Computed values

Sc4In4Te3Se5 (Cm) was studied in r²SCAN, where its mean distance from Te to its 3 nearest neighbours equals 2.966 Å and its mean distance from Se to its 3 nearest neighbours equals 2.716 Å.
Ba2Cu2Cr2Te5S (Pm) was studied in r²SCAN, where its mean distance from Te to its 3 nearest neighbours equals 2.717 Å and its mean distance from S to its 3 nearest neighbours equals 2.501 Å.
Within r²SCAN+rVV10, monoclinic Mo4S2Te3Se3 (Pm, monoclinic) is found to have a mean distance from Te to its 3 nearest neighbours of 2.707 Å and a mean distance from Se to its 3 nearest neighbours of 2.540 Å.
monoclinic CsRbAg6TeS3 (Cm, monoclinic) was studied in HSE06, where its mean distance from Te to its 3 nearest neighbours equals 2.652 Å and its mean distance from S to its 3 nearest neighbours equals 2.391 Å.